{"formula": "B5N3P2", "sg": "#160", "case": "neutral antisite phosphorus on the nitrogen sublattice (PN) (site 1 of 3), 40 atoms/cell", "xc": "PBEsol", "average DOS within approximately ±0.4 eV of the Fermi level [states/eV per atom]": 0.044}
{"formula": "(101)-oriented AlBaGeF surface", "sg": "#129", "case": "3.9 Å thin film", "xc": "r²SCAN+SOC", "calculated minimum direct band gap [eV]": 1.030}